{"compound": "tungsten carbide", "space_group": "P-6m2, hexagonal", "system": "brittle cleavage parallel to the (0001) crystallographic plane, structure type: WC, bulk layer spacing at the cut: 1.42 Å, terminations of the two faces: C/W", "method": "r²SCAN", "remark": "not checked against measurements", "relaxed cleavage energy (sum over both faces, 1×1 cell) [J/m2]": 9.97, "rigid W_sep (both faces together, unrelaxed) [J/m2]": 12.40, "critical cleavage stress σ_c for rigid separation [GPa]": 98.8, "separation δ at maximum traction [Å]": 0.55, "unrelaxed cleavage energy per broken bond [eV]": 1.89}
{"compound": "ruthenium metal", "space_group": "P63/mmc, hexagonal", "system": "brittle cleavage parallel to the (01-12) crystallographic plane, bulk interplanar distance at the cut d = 0.53 Å", "method": "PBEsol on rescaled r2SCAN geometries", "remark": "not checked against measurements", "relaxed cleavage energy (sum over both faces, 1×1 cell) [J/m2]": 7.14, "rigid W_sep (both faces together, unrelaxed) [J/m2]": 7.49, "σ_max of the rigid traction–separation curve (estimated at the r²SCAN peak position) [GPa]": 45.6}
{"compound": "copper", "space_group": "Fm-3m, cubic", "system": "cleavage fracture on a (111) plane decorated with Os_Cu substitutional defects, Os coverage 4.52 atoms nm⁻² or 1 per 4 primitive 1×1 cells, no net cell charge, cleavage through a 2.06 Å interlayer gap", "method": "PBEsol on rescaled r2SCAN geometries", "remark": "not checked against measurements; may be of another magnetic state", "relaxed work of separation W_sep (both surfaces combined) [J/m2]": 3.66}
{"compound": "cobalt", "space_group": "P63/mmc, hexagonal", "system": "cleavage fracture on a (0001) plane decorated with Si_Co substitutional defects, Si coverage 4.78 atoms nm⁻² or 1 per 4 primitive 1×1 cells, no net cell charge, cleavage through a 1.98 Å interlayer gap", "method": "RPBE on rescaled PBEsol geometries", "remark": "not checked against measurements", "relaxed work of separation W_sep (both surfaces combined) [J/m2]": 3.44}
{"compound": "aluminum", "space_group": "Fm-3m, cubic", "system": "cleavage along a (111) plane decorated with H interstitials, Γ_H = 29.04 nm⁻² (2 per primitive 2D cell), cell charge q = 0, cleaved between atomic planes spaced by 2.30 Å", "method": "PBEsol on rescaled r2SCAN geometries", "remark": "not checked against measurements; the guests by themselves already part the crystal", "relaxed work of separation W_sep (both surfaces combined) [J/m2]": -0.099}
{"compound": "MoSi2", "space_group": "I4/mmm", "system": "cleavage on the (112) plane, C11b structure, cut between atomic planes 0.67 Å apart, with Si outermost on both sides", "method": "RPBE on rescaled r2SCAN geometries", "remark": "not checked against measurements", "relaxed cleavage energy (sum over both faces, 1×1 cell) [J/m2]": 4.47, "rigid W_sep (both faces together, unrelaxed) [J/m2]": 4.96, "σ_max of the rigid traction–separation curve (estimated at the r²SCAN peak position) [GPa]": 39.0}
{"compound": "nickel monosilicide", "space_group": "Pnma, orthorhombic", "system": "brittle cleavage parallel to the (001) crystallographic plane, MnP-type structure, axes b < a < c, cut between atomic planes 0.93 Å apart, with Si outermost on both sides, reconstructed in a cell of 5.11 × 6.69 Å", "method": "r2SCAN+rVV10 on r2SCAN geometries", "remark": "not checked against measurements", "relaxed cleavage energy (sum over both faces, most stable structure found in r2SCAN) [J/m2]": 4.41}
{"compound": "nickel monoaluminide", "space_group": "Pm-3m, cubic", "system": "brittle cleavage parallel to the (110) crystallographic plane, cleavage across an interplanar gap of 2.02 Å, exposing Ni and Al atoms on each side", "method": "r2SCAN+rVV10 on r2SCAN geometries", "remark": "not checked against measurements", "relaxed cleavage energy (sum over both faces, 1×1 cell) [J/m2]": 4.05, "rigid W_sep (both faces together, unrelaxed) [J/m2]": 4.23, "σ_max of the rigid traction–separation curve (estimated at the r²SCAN peak position) [GPa]": 29.2}
{"compound": "Pt2Si", "space_group": "I4/mmm", "system": "cleavage on the (100) plane, cut between atomic planes 1.97 Å apart, with Pt and Si outermost on both sides", "method": "r2SCAN+rVV10 on r2SCAN geometries", "remark": "not checked against measurements", "relaxed cleavage energy (sum over both faces, 1×1 cell) [J/m2]": 4.00, "rigid W_sep (both faces together, unrelaxed) [J/m2]": 4.22, "σ_max of the rigid traction–separation curve (estimated at the r²SCAN peak position) [GPa]": 31.3}
{"compound": "beryllium", "space_group": "P63/mmc, hexagonal", "system": "brittle cleavage parallel to the (10-10) crystallographic plane, bulk interplanar distance at the cut d = 1.31 Å", "method": "RPBE on rescaled r2SCAN geometries", "remark": "not checked against measurements", "relaxed cleavage energy (sum over both faces, 1×1 cell) [J/m2]": 3.53, "rigid W_sep (both faces together, unrelaxed) [J/m2]": 3.69, "σ_max of the rigid traction–separation curve (estimated at the r²SCAN peak position) [GPa]": 31.4}
{"compound": "TiSi2", "space_group": "Fddd", "system": "cleavage on the (110) plane, C54 structure, axes b < a < c, cut between atomic planes 0.72 Å apart, with Si outermost on both sides", "method": "PBEsol on rescaled r2SCAN geometries", "remark": "not checked against measurements; may be of another magnetic state", "relaxed cleavage energy (sum over both faces, 1×1 cell) [J/m2]": 4.34, "rigid W_sep (both faces together, unrelaxed) [J/m2]": 5.24, "σ_max of the rigid traction–separation curve (estimated at the r²SCAN peak position) [GPa]": 32.5}
{"compound": "iron", "space_group": "Im-3m, cubic", "system": "cleavage fracture on a (110) plane decorated with Ni_Fe substitutional defects, Ni coverage 4.55 atoms nm⁻² or 1 per 4 primitive 1×1 cells, no net cell charge, cleavage through a 1.97 Å interlayer gap", "method": "RPBE on rescaled PBEsol geometries", "remark": "not checked against measurements", "relaxed work of separation W_sep (both surfaces combined) [J/m2]": 4.16}
{"compound": "ruthenium aluminide", "space_group": "Pm-3m, cubic", "system": "brittle cleavage parallel to the (211) crystallographic plane, cleavage across an interplanar gap of 1.22 Å, exposing Ru and Al atoms on each side", "method": "r²SCAN", "remark": "not checked against measurements; r2SCAN probably overstates the clean faces' magnetism", "relaxed cleavage energy (sum over both faces, 1×1 cell) [J/m2]": 5.49, "rigid W_sep (both faces together, unrelaxed) [J/m2]": 5.69, "critical cleavage stress σ_c for rigid separation [GPa]": 35.2, "separation δ at maximum traction [Å]": 0.6, "unrelaxed cleavage energy per broken bond [eV]": 0.48}
{"compound": "lithium tantalate", "space_group": "R3c, rhombohedral", "system": "brittle cleavage parallel to the (11-20) crystallographic plane, LiNbO3-type structure, a cut that shares one atomic plane's atoms between the two sides, with Li and Ta outermost on both sides", "method": "r2SCAN+rVV10 on r2SCAN geometries", "remark": "not checked against measurements; may depend on the slab's thickness; the slab may have begun to change phase, so it may depend on the thickness", "relaxed cleavage energy (sum over both faces, 1×1 cell) [J/m2]": 3.30}
{"compound": "NbC", "space_group": "Fm-3m", "system": "cleavage on the (111) plane, cut between atomic planes 1.29 Å apart, with C outermost on one side and Nb on the other", "method": "RPBE on rescaled r2SCAN geometries", "remark": "not checked against measurements", "relaxed cleavage energy (sum over both faces, 1×1 cell) [J/m2]": 7.51, "rigid W_sep (both faces together, unrelaxed) [J/m2]": 8.72, "σ_max of the rigid traction–separation curve (estimated at the r²SCAN peak position) [GPa]": 59.7}
{"compound": "magnesium fluoride", "space_group": "P42/mnm, tetragonal", "system": "brittle cleavage parallel to the (001) crystallographic plane, rutile-type, interlayer spacing 1.52 Å at the cleavage plane, Mg and F in the top layer of each surface", "method": "PBEsol on rescaled r2SCAN geometries", "remark": "not checked against measurements", "relaxed cleavage energy (sum over both faces, 1×1 cell) [J/m2]": 2.09, "rigid W_sep (both faces together, unrelaxed) [J/m2]": 2.70, "σ_max of the rigid traction–separation curve (estimated at the r²SCAN peak position) [GPa]": 19.7}